Formula, Case, Method, Remark, Result
β-Si3N4, "point defect V_N, charge -2, spin 1/2, on the N site with 3 Si at a mean 1.74 Å, about Cs symmetry, nucleus: N with 3 Si at 1.71 to 1.81 Å, 3.79 Å from the atom with the most spin, mean of 2 alike", r2SCAN on HSE06 geometries, -, ¹⁴N quadrupole coupling constant e²qQ/h -2.35 MHz; integrated spin magnetization in the atom's Voronoi volume 0.014 electrons
AlN, "point defect N_Al, charge -1, spin 1/2, about Cs symmetry, nucleus: N with 4 Al at 1.80 to 2.22 Å, 2.7 Å from the atom with the most spin", r2SCAN on HSE06 geometries, -, ¹⁴N quadrupole coupling constant e²qQ/h -0.34 MHz; integrated spin magnetization in the atom's Voronoi volume 0.029 electrons
GaN, "point defect P_N, charge +1, spin 1/2, about C1 symmetry, nucleus: N with 4 Ga at 1.93 to 1.97 Å, 3.2 Å from the atom with the most spin", PBEsol on HSE06 geometries, "the sign means little, as η is near 1", ¹⁴N quadrupole coupling constant e²qQ/h 0.31 MHz